Computed values

| compound | system | functional | remark | result |
|---|---|---|---|---|
| W(110) with 8.0 F per nm² on its terrace | etch step *WF4 + *F → WF5(g) (the W is an adatom, and takes F from the terrace), 1.13 nm² cell | r²SCAN+rVV10 | - | tungsten-fluorine distance in the transition-state geometry, for the bond that forms 2.12 Å; W-F separation at the saddle point (bond broken in the reaction) 3.37 Å; lower bound on the barrier's imaginary frequency along the reaction coordinate at the transition state 84 cm⁻¹ |
| O(2×1)/Mo(110) (θ = 0.50 ML, threefold hollow) | reaction WF6 → WF5* + F* (dissociative adsorption), 1.12 nm² surface cell | r²SCAN+rVV10 | a structure isn't fully relaxed | TS bond length of the W–F bond that is cleaved 2.74 Å; lower bound on the size of the imaginary frequency along the reaction coordinate at the TS 22 cm⁻¹ |